Computed values

ordered Mg2Zn0.5Hg0.5As2 [P3m1], under uniaxial strain of -4.5% in the [0001] direction | HSEsol | calculated direct gap E_g,dir: 0.718 eV | median energy of optical transitions: 3.725 eV
wurtzite InSb [P63mc] | HSE06 (remark: doubtful: the gap is so narrow that the bands may be crossed or inverted) | calculated direct gap E_g,dir: 0.094 eV; vs measured: InSb (sphalerite, F-43m): band gap 0.17 eV (300 K, direct)
scheelite-type BaWO4 [I41/a], -2.4% uniaxial strain along [001] | LDA | calculated direct gap E_g,dir: 4.670 eV
C14H4S12 [P-1], biaxially strained by +2.4% in the (010) plane | HSE06+D3(BJ) | calculated direct gap E_g,dir: 2.090 eV | directional harmonic mean hole mass ⟨1/m_h*⟩⁻¹: 1.774 m0
tausonite (SrTiO3), biaxially strained by +2.4% in the (111) plane | DD-r²SCANH | calculated direct gap E_g,dir: 3.842 eV; vs measured: unstrained SrTiO3 (cubic perovskite, Pm-3m): smallest direct gap 3.75 eV
SnWO5 [C2], +3% uniaxial strain along [010], other dimensions held | MS2 | calculated direct gap E_g,dir: 2.683 eV
Bi2O3 [P31c], -3.6% (0001) biaxial strain, out-of-plane dimension fixed | HSE06 | calculated direct gap E_g,dir: 2.240 eV; vs measured: unstrained Bi2O3 (β, tetragonal, P-421c): band gap 2.58 eV
KAgC2N2 [R-3m] | WC | calculated direct gap E_g,dir: 3.773 eV